aqueous cleavage of the Si-O bond of Si-OH at a corner of the cube Si8O12, whose other corners bear H (a cluster model of SiO2) by HF, plus 3 explicit H2O, etchant conc. 1 M, proceeding associatively by ωB97M-V/SMD//B3LYP-D4 (remark: this method missed its lab check; in ωB97M-V/SMD it lies below a neighboring minimum, so is no barrier from that side) => free energy of the third transition state (Si-O bond breaking) with respect to the isolated reactants at 25 °C 42.7 kJ/mol
amorphous indium gallium oxide with an atomic In:Ga ratio of 3:1, O atom (bonded to 3 In and 1 Ga; 3.27 Å from the defect) at an O vacancy (charge 0; the missing O was bonded to 4 In; nearest metals In at 1.7 Å, In at 2.2 Å, In at 2.4 Å, In at 2.8 Å and In at 3.3 Å) by HSE06 on r2SCAN geometries (remark: such values missed their lab check; a learned potential made the glass; it may ionize in a larger cell) => ¹⁷O quadrupolar coupling constant C_Q -3.71 MHz
amorphous In-Ga-Zn-O (In:Ga:Zn = 1:4:1), Ga atom (with a share of the trapped electrons; neighbours O at 1.92, 1.96 and 1.98 Å; nearest metal In at 2.78 Å; 1.61 Å from the defect) at an O vacancy (charge 0; the missing O was bonded to 3 In and 1 Ga; nearest metals Ga at 1.6 Å, In at 1.8 Å, In at 2.6 Å, In at 2.7 Å and Ga at 3.2 Å) by LAK on r2SCAN geometries (remark: such values missed their lab check; a learned potential made the glass) => ⁷¹Ga quadrupole coupling C_Q (eQV_zz/h) -21.6 MHz, EFG asymmetry parameter η 0.35
ClF3 adsorbed on GaN(0001) with OH on 3/4 of the top Ga atoms and H2O on the remaining 1/4, not dissociated, surface concentration 0.95E14 cm-2 by r2SCAN+rVV10 (remark: the slab has an unscreened polarization field; the surface is metastable, as it has a lower form; at best metastable, as a reacted form is lower in r2SCAN+rVV10) => slab deformation energy 0.88 eV, adsorbate deformation energy 0.51 eV, E_int between the deformed adsorbate and surface -2.36 eV, non-local van der Waals contribution to the adsorption energy -0.23 eV, change in zero-point energy upon adsorption 0.03 eV, harmonic wavenumber of the highest-frequency adsorbate mode 637 cm⁻¹
MoSi2 (I4/mmm), interstitial B, most stable site, B next to 4 Si and 4 Mo by DFT (r2SCAN) (remark: rough, from a coarse k-mesh) => Ω_rel 5.9 Å³
adsorbate-free AlN(10-10), ordered monolayer of the sulfonic acid C10H5F17O3S (R-SO3H → RSO3* + H*, R = 1H,1H,2H,2H-perfluorodecyl, H* on a surface anion), areal density 2.59 nm⁻², 2-molecule supercell by rev-vdW-DF2 (remark: this kind of calculation missed its lab check; such changes were mostly too negative) => coating-induced vacuum level shift without band bending 0.23 eV
the aqueous cleavage of the Hf-O bond of Hf(OH)3-OY(OH)2(H2O) (a cluster model of doped or mixed HfO2) by HF with H3O⁺, 3 further explicit waters, etchant at 1 mol/L, its parts already together, a path on which the metal first binds the new group by LC-ωPBE-D3(BJ)/SMD//B3LYP-D4 (remark: this method missed its lab check; in ωB97M-V/SMD it lies below a neighboring minimum, so is no barrier from that side; includes the metal's uptake of water; the metal may hold too few waters; forms with a further bridge, which can be much lower, were left out) => relative Gibbs energy of TS2 (hydrogen transfer, 25 °C, separated reactants as zero) -195.2 kJ/mol, free energy of the third transition state (Hf-O bond breaking) with respect to the isolated reactants at 25 °C -193.7 kJ/mol
VN (#225), cleavage along the (110) plane, cleaved between atomic layers 1.45 Å apart, each surface terminated by both V and N by DFT (r2SCAN) (remark: in r2SCAN the structure is unstable, or nearly so, even before it's strained; r2SCAN probably overstates the clean faces' magnetism) => traction at a rigid opening displacement of 0.15 Å 24.6 GPa, traction at a rigid opening displacement of 0.3 Å 37.3 GPa, traction at a rigid opening displacement of 0.45 Å 41.7 GPa, traction at a rigid opening displacement of 0.49 Å 41.9 GPa, traction at a rigid opening displacement of 0.6 Å 41.0 GPa, traction at a rigid opening displacement of 0.8 Å 36.2 GPa
hydrolytic Si–N scission mediated by aqueous H3PO4 in a SiF3-NHSi(OH)3 cluster representing silicon nitride, plus 3 explicit H2O, etchant conc. 1 M, proceeding associatively by PBE0-D3(BJ)/SMD//B3LYP-D4 (remark: this method missed its lab check) => product-complex free energy at 25 °C, referenced to the free reactants -44.2 kJ/mol
CoSi (P213), free-standing 1.86 nm thick (110) film, 36 atomic layers, both faces Si-terminated and cut 0.58 Å above the next Co/Si layer, 300 K, current along [001] by DFT (r2SCAN) (remark: not checked against measurements; magnetic here, unlike the bulk, perhaps spuriously; functionals differ widely on its moments) => ballistic electrical conductance per unit width with a rigid -0.2 eV shift of the Fermi level 5.02 G₀/nm, ballistic electrical conductance per unit width with a rigid -0.1 eV shift of the Fermi level 3.56 G₀/nm, ballistic electrical conductance per unit width with a rigid +0.1 eV shift of the Fermi level 3.23 G₀/nm, ballistic electrical conductance per unit width with a rigid +0.2 eV shift of the Fermi level 4.57 G₀/nm
Au/Pd(111) (single adatom, B step, triangular microfacet) by transition-state theory on RPBE with PBEsol's prefactor (remark: the same calculation in r2SCAN+rVV10 missed its lab check on barriers; the slab's magnetism may be an artefact) => periphery-diffusion hopping rate per path along the foot of the step at 25 °C 410000 s⁻¹, periphery-diffusion hopping rate per path along the foot of the step at 100 °C 8.6e+06 s⁻¹, periphery-diffusion hopping rate per path along the foot of the step at 250 °C 2.8e+08 s⁻¹, periphery-diffusion hopping rate per path along the foot of the step at 400 °C 1.9e+09 s⁻¹
adatom of vanadium on free-standing monolayer 2H-WS2 by r2SCAN+rVV10 (remark: the carrier is lower when delocalised; such values missed their lab check) => acceptor level (-/0) above E_v 2.42 eV, acceptor level (-/0) below E_c -0.44 eV, defect level ε(0/-1) with respect to the vacuum level -3.54 eV
second intermediate in the aqueous cleavage of the Si-O bond of SiF3-OSi(OH)3 (a cluster model of SiO2) by water (helped by acetic acid), 3 further explicit waters, etchant at 1 mol/L, associative path; at this point: adduct by B3LYP-D4/C-PCM => Si–O_LG distance (LG: leaving group) 1.723 Å
bare Al(111) surface, ordered monolayer of the alkyne C14H26 (R-C≡CH → RCC* + ½ H2, R = dodecyl), areal density 4.15 nm⁻², 2-molecule supercell by optB88-vdW on rev-vdW-DF2 geometries (remark: this kind of calculation missed its lab check; such changes were mostly too negative; noisy by about 0.05 eV; a thicker slab binds a little more weakly) => Φ_coated − Φ_uncoated -1.34 eV
MgO (#225), Al_i defect, 1×10²⁰ cm⁻³ of defects in the +1 charge state, neglecting phonon-carrier scattering by PBEsol (partly with r2SCAN force constants) + T-matrix and Boltzmann transport (remark: the same calculation in r2SCAN missed its lab check on dopants that give free carriers; the defect's scattering is probably a little low) => lattice thermal conductivity reduction at room temperature 45 %, increase in thermal resistivity at room temperature 15 m K/kW
cubic diamond (C), Ni_C defect, q = +1, S = 1/2, approximately C_2v symmetry by r2SCAN on HSE06 geometries => total spin population on the C atoms 0.69 electrons, total spin population on the Ni atoms 0.31 electrons
amorphous In-Ga-Zn oxide (In:Ga:Zn = 1:1:2), O atom (bonded to 4 Zn; 3.65 Å from the defect) at an O vacancy (charge +2; the missing O was bonded to 4 Zn; nearest metals Zn at 1.9 Å, Zn at 2.2 Å, Zn at 2.4 Å, Zn at 2.7 Å and Zn at 2.9 Å) by LAK on r2SCAN geometries (remark: such values missed their lab check; a learned potential made the glass) => ¹⁷O quadrupolar coupling constant C_Q 2.57 MHz
MgZn3Se4 (#215), Ni_Mg defect, ordered alloy, elemental reference states for all atomic chemical potentials by r2SCAN with HSE06 band edges (remark: not checked against measurements) => defect formation enthalpy with the Fermi energy at midgap 2.64 eV, most stable charge state with the Fermi level at midgap 0.00 e
RhCl(PF3)2* → Rh(PF3)2* + Cl* on Rh(211) precovered with 7.3 CO/nm², A = 1.78 nm² by harmonic transition-state theory on optB88-vdW//rev-vdW-DF2 (remark: the same calculation in rev-vdW-DF2 missed its lab check on clean surfaces' barriers; it may split as it lands; may be too fast, as any rise to the separated fragments isn't counted) => log10 of the forward rate coefficient in s⁻¹ at 200 °C 11.0, log10 of the forward rate coefficient in s⁻¹ at 300 °C 11.2, log10 of the forward rate coefficient in s⁻¹ at 400 °C 11.4
initially bare amorphous HfO2, then modified (O replaced by 2 Cl: 7.5 per nm²), recoil ejection of HfCl3 from the surface, kick along the outward normal to the group HfCl3 as a whole, which has 3 Hf-Cl bonds to the surface and whose Hf lies 1.39 Å below the highest atom, 1.19 nm² cell at 0 K by DFT (r2SCAN) (remark: a learned potential made the glass) => mean length of its Hf–Cl bonds with the surface prior to the kick 2.63 Å, mean Hf–Cl bond distance within the group prior to the kick 2.33 Å, total Bader charge of the group before recoil 0.59 e, pre-recoil Bader charge Q_B of the Hf that receives the kick 2.36 e, mean Bader charge on the bonded Cl neighbors before the kick -0.66 e
Ti2AlN (#194), Na_Ti defect by optB86b-vdW on r2SCAN geometries (remark: not checked against measurements) => dissolution energy of Na with elemental bulk Na and Ti as reference states 3.40 eV
inward migration of Si at the (100) surface of ferromagnetic Ni, Si coverage 1.8 nm⁻², inward, lowest-energy surface site → lowest-energy site at 2.15–4.3 Å depth by BEEF-vdW on rescaled rev-vdW-DF2 geometries (remark: not checked against measurements; the saddle leads to a state with a displaced host atom) => overall ΔE‡ (no ZPE correction) 2.98 eV
Q³ α-cristobalite SiO2(101) surface (4.9 SiOH nm⁻²), band of the O-H stretch of OH bonded to La (one mode per cell) at the reacting site before the step La-O-H* + HfCl4 → La-O-HfCl3* + HCl (earlier: LaCp3 binds at O-H and loses Cp as CpH, then H2O replaces the grafted group's Cp with OH, releasing CpH (twice)), simulation cell of 1.6 nm² by rev-vdW-DF2 (remark: other bonds also changed, which the equation doesn't show) => average interatomic distance in the bonds that stretch 0.967 Å
reaction SiF2CH3* → CH3* + SiF2* on Si/Ti-terminated C54-TiSi2(131) (axes a < b < c) by rev-vdW-DF2 (remark: not checked against measurements) => reaction energy with each species adsorbed separately 0.23 eV